HSE06 + SOC run on orthorhombic BaGa2O3S (Imm2), holes (remark: The holes are so heavy that they may hop rather than move in bands, which the calculation assumes) finished: Seebeck coefficient at 900 K and a carrier concentration of 1e+18 cm⁻³ = 810 uV/K, Seebeck coefficient at 900 K and a carrier concentration of 1e+19 cm⁻³ = 611 uV/K, Seebeck coefficient at 900 K and a carrier concentration of 1e+20 cm⁻³ = 413 uV/K, Seebeck coefficient at 900 K and a carrier concentration of 1e+21 cm⁻³ = 215 uV/K